niobium nitride Nb4N3 (I4/mmm), solute Cu atoms, rich limits set by the pure elements or spontaneous vacancies, ignoring other compounds by optB86b-vdW on r²SCAN geometries (remark: not checked against measurements; this route is in doubt) => activation energy for interstitial diffusion at equilibrium under Nb-rich conditions, referenced to the most stable site 3.99 eV, activation energy for interstitial diffusion at equilibrium under N-rich conditions, referenced to the most stable site 6.00 eV